Computed values

Q: What does DFT (PBEsol) give for RuAl(110)/WC-type TaN(0001) CSL heterointerface (Ta-terminated TaN) with interstitial N (one solute atom per 1.51 nm², matched at 6:10 surface cells, rotated by 24.7°, TaN strained by 1.6% and -0.5%) (remark: the same calculation in r2SCAN missed its lab check; an idealized interface, with no sites tried inside the TaN; the conductor would break within itself first)?
A: The Rice-Wang change in cleavage work per impurity atom (negative when embrittling), impurity left on the RuAl side of the cleaved interface is 0.14 eV.

Task: estimate the DFT (PBEsol) result for Al substituting for Ni at the (101) twin boundary in MnP-type NiSi (one solute atom per 1.01 nm²) (remark: not checked against measurements; the fracture surfaces are metastable).
Answer: change in ideal work of separation per segregant atom, Rice-Wang thermodynamic model, segregant remaining at its as-fractured site (negative if embrittling) -0.46 eV

Q: What does RPBE give for N at the coincidence interface of Ru(0001) with N-terminated WC-type TaN(0001) (one solute atom per 1.01 nm², matched at 16:13 surface cells, rotated by 13.9°, TaN strained by 2.2% and 2.2%) (remark: the same calculation in r2SCAN missed its lab check; an idealized interface, with no sites tried inside the TaN; the fracture surfaces are metastable)?
A: The Rice-Wang embrittlement energy per solute atom, signed negative for embrittlers and positive for cohesion enhancers, solute ending up on the Ru fracture surface is -2.16 eV.

Q: What does RPBE give for As on the Si sublattice at the Σ3 (111)[1-10] symmetric tilt GB of CaF2-type NiSi2 (one solute atom per 0.88 nm²) (remark: not checked against measurements)?
A: The Δ(2γ_int) per solute atom in the Rice-Wang model, solute at its most stable site on either fracture surface (negative = embrittling) is -0.11 eV.

Task: estimate the RPBE result for Cu substituting for Co at the coincidence interface of Si-terminated CoSi2(111) with Ta-terminated WC-type TaN(0001) (one solute atom per 0.86 nm², matched at 7:12 surface cells, rotated by 10.9°, TaN strained by -2.2% and -2.2%) (remark: the same calculation in r2SCAN missed its lab check; an idealized interface, with no sites tried inside the TaN; the conductor would break within itself first).
Answer: Rice-Wang change in cleavage work per impurity atom (negative when embrittling), impurity left on the TaN side of the cleaved interface 0.13 eV

Q: What does DFT (r2SCAN) give for H solute at the Cu(111)∥bcc-Ta(110) CSL interface (one solute atom per 0.78 nm², matched at 14:10 surface cells, rotated by 10.2°, Ta strained by 3.1% and -2.7%) (remark: this method missed its lab check; an idealized interface, with no sites tried inside the Ta; the conductor would break within itself first)?
A: The Rice-Wang embrittlement energy per solute atom, signed negative for embrittlers and positive for cohesion enhancers, solute ending up on the Ta fracture surface is -0.68 eV and the work of separation with solute minus that without, per area (solute on the Ta side of the fracture) is -0.14 J/m^2.

Q: What does RPBE give for B solute at the Σ9(221)[1-10] STGB in fcc Rh (one solute atom per 0.87 nm²) (remark: only its sign in r2SCAN was checked against measurements)?
A: The change in ideal work of separation per segregant atom, Rice-Wang thermodynamic model, segregant remaining at its as-fractured site (negative if embrittling) is 0.48 eV.

Task: estimate the DFT (PBEsol) result for interfacial Mn in the Cu(111)/N-TiN(111) coincidence interface (N-terminated TiN) (one solute atom per 0.66 nm², matched at 4:3 surface cells, rotated by 30°, TiN strained by -2.4% and -2.4%) (remark: the same calculation in r2SCAN missed its lab check; an idealized interface, with no sites tried inside the TiN).
Answer: Rice-Wang embrittlement energy per solute atom, signed negative for embrittlers and positive for cohesion enhancers, solute ending up on the Cu fracture surface 0.85 eV

Task: estimate the DFT (PBEsol) result for C_i at the CoSi2(111)/3C-SiC(111) CSL interface (both surfaces Si-terminated) (one solute atom per 1.10 nm², matched at 9:13 surface cells, rotated by 13.9°, SiC strained by 1.5% and 1.5%) (remark: the same calculation in r2SCAN missed its lab check; an idealized interface, with no sites tried inside the SiC).
Answer: Rice-Wang change in cleavage work per impurity atom (negative when embrittling), impurity left on the CoSi2 side of the cleaved interface 1.08 eV

Task: estimate the DFT (r2SCAN) result for bcc Mo Σ5 (310)[001] symmetrical tilt grain boundary with F impurity (one solute atom per 0.78 nm²) (remark: only its sign was checked against measurements).
Answer: Δ(2γ_int) per solute atom in the Rice-Wang model, solute at its most stable site on either fracture surface (negative = embrittling) -3.34 eV and work of separation with solute minus that without, per area (solute at the most stable site of either fracture surface) -0.68 J/m^2

Task: estimate the DFT (PBEsol) result for Mn at the Cu(111)/W(110) coincidence interface (one solute atom per 1.11 nm², matched at 10:8 surface cells, rotated by 5.3°, W strained by -0.3% and -2.3%) (remark: the same calculation in r2SCAN missed its lab check; an idealized interface, with no sites tried inside the W; the conductor would break within itself first).
Answer: Rice-Wang embrittlement energy per solute atom, signed negative for embrittlers and positive for cohesion enhancers, solute ending up on the Cu fracture surface 0.32 eV

Task: estimate the DFT (PBEsol) result for Cl substituting for Al at the metastable form of the Σ5 (310)[001] symmetric tilt grain boundary in θ-CuAl2 (one solute atom per 0.91 nm²) (remark: not checked against measurements; a lower structure may exist).
Answer: change in ideal work of separation per segregant atom, Rice-Wang thermodynamic model, segregant remaining at its as-fractured site (negative if embrittling) -1.18 eV